Q: What does r²SCAN give for Ru_Cu in CuAl2 (I4/mcm, tetragonal) (θ-phase supercell with 96 lattice sites) (remark: not checked against measurements)?
A: The site preference energy (by which it's more stable than Ru on Al's site, in the Al-rich limit) is 1.33 eV.

Task: estimate the r²SCAN result for S_Mo in Mo (Im-3m, cubic) (periodic simulation cell of 108 sites) (remark: not checked against measurements).
Answer: site preference energy (by which it's more stable than interstitial S, with any replaced atom going to the bulk) 2.58 eV

Task: estimate the r²SCAN result for F off-centre on a vacant Ru site in Ru (P63/mmc) (96-site supercell) (remark: not checked against measurements).
Answer: site preference energy (by which it's more stable than interstitial F, with any replaced atom going to the bulk) 1.45 eV